DFT results

| Crystal | Space group | Method | Remark | ΔH_mix relative to VZr₂S₆ (P3̄1m) and VZr₂Se₆ (P3̄1m) [meV per atom] |
|---|---|---|---|---|
| VZr₂Se₅S | Cm, #8 | HSE12s | doubtful: it includes the strain energy of another functional's geometry | -0.183 |
| VZr₂Se₂S₄ | C2/m, #12 | r2SCAN | doubtful: it includes the strain energy of another functional's geometry | -1.266 |